* TaON [I41md]: r2SCAN k²_max (thickness-shear mode) 15.2 %, maximum effective transverse piezoelectric coefficient e31,f 1.71 C m⁻², energy harvesting figure of merit in the optimum orientation 9.7 GPa
* cubic tin dioxide [Pa-3], valence-band holes: HSE06+SOC S (300 K, doping 1e+18 cm⁻³) 802 μV/K, S (300 K, doping 1e+19 cm⁻³) 603 μV/K, S (300 K, doping 1e+20 cm⁻³) 405 μV/K, S (300 K, doping 1e+21 cm⁻³) 210 μV/K
* barium orthovanadate [R-3m]: r2SCAN vibrational contribution to the free energy at 50 K 61 meV/atom, vibrational contribution to the free energy at 100 K 58 meV/atom, vibrational contribution to the free energy at 200 K 43 meV/atom, vibrational contribution to the free energy at 298 K 20 meV/atom, vibrational contribution to the free energy at 600 K -86 meV/atom, vibrational contribution to the free energy at 1000 K -283 meV/atom
* Ba2I3Br [C2/m]: r2SCAN+rVV10 constant-volume specific heat capacity at 298 K 0.201 J/(g K)
* neodymium monosilicate [P21/c]: r2SCAN neodymium phonon band centre 143 cm^-1, silicon phonon band centre 592 cm^-1, oxygen phonon band centre 450 cm^-1
* CaTiS3 [Pnma], electrons: r2SCAN+SOC (remark: The undoped crystal's own electrons and holes change the coefficient by 10 μV/K or more up to 10¹⁸ per cm³ at 600 K and up to 10¹⁹ at 900 K, and the second set's often at heavier doping and lower temperature too. Those values hang on the gap, and on giving electrons and holes the same relaxation time. r2SCAN usually makes a gap too narrow. HSE06 gives these bands a gap of 1.00 eV) maximum power factor divided by relaxation time at room temperature 24 ×10¹⁰ W/(m K² s), maximum power factor divided by relaxation time at 600 K 51 ×10¹⁰ W/(m K² s), maximum power factor divided by relaxation time at 900 K 73 ×10¹⁰ W/(m K² s)
* Tl3TaS4 [I-43m], conduction-band electrons: HSE06+SOC maximum power factor divided by relaxation time at room temperature 4.8 ×10¹⁰ W/(m K² s), maximum power factor divided by relaxation time at 600 K 19 ×10¹⁰ W/(m K² s), maximum power factor divided by relaxation time at 900 K 34 ×10¹⁰ W/(m K² s)
* BaMn2O(PO4)2 [C2], T/K = 600: r2SCAN+U median phonon group velocity (heat-carrying modes, κ_max direction) 2.1 km/s, median phonon lifetime (heat-carrying modes, κ_max direction) 1.9 ps
* SrYCuS3 [P21/m]: r2SCAN average LO phonon energy 35 meV
* Ag5PS4Cl2 [Amm2]: r2SCAN shortest P–S distance 2.07 angstrom, shortest Ag–S distance 2.50 angstrom, shortest Ag–Cl distance 2.61 angstrom
* Cd2SeS [I-42d], at 300 K: r2SCAN+rVV10 cutoff frequency for 50% of the phonon heat transport in 100 nm grains 35 cm^-1, cutoff frequency for 90% of the phonon heat transport in 100 nm grains 92 cm^-1
* HgCd5O6 [C2/m], holes: r2SCAN+SOC (remark: The undoped crystal's own electrons and holes change the coefficient by 10 μV/K or more up to 10²¹ per cm³ at 300 K, up to 10²¹ at 600 K and up to 10²¹ at 900 K, and the second set's often at heavier doping and lower temperature too. Those values hang on the overlap, and on giving electrons and holes the same relaxation time. r2SCAN can close a real gap) S (600 K, doping 1e+18 cm⁻³) 2 μV/K, S (600 K, doping 1e+19 cm⁻³) 4 μV/K, S (600 K, doping 1e+20 cm⁻³) 22 μV/K, S (600 K, doping 1e+21 cm⁻³) 113 μV/K
* K3GdAs2S8 [C2/c]: r2SCAN+rVV10 potassium phonon band centre 100 cm^-1, gadolinium phonon band centre 100 cm^-1, arsenic phonon band centre 227 cm^-1, sulfur phonon band centre 223 cm^-1
* BaVAs2O8 [P21/c]: r2SCAN+U largest phonon frequency in the Brillouin zone 1048 cm^-1, mean phonon frequency 394 cm^-1, Debye temperature θD from the average phonon frequency 755 K, widest gap in the phonon density of states 136 cm^-1, zero-point energy 73.2 meV/atom, constant-volume specific heat capacity at 298 K 0.468 J/(g K)
* NaN3 [C2/m]: r2SCAN averaged Na self-IFC 48 N/m, averaged N self-IFC 701 N/m
* silver aluminum selenide [P42/m]: r2SCAN+rVV10 square root of the per-axis mean-square displacement (MSD) of Ag at 0 K 0.062 angstrom, square root of the per-axis mean-square displacement (MSD) of Al at 0 K 0.057 angstrom, square root of the per-axis mean-square displacement (MSD) of Se at 0 K 0.049 angstrom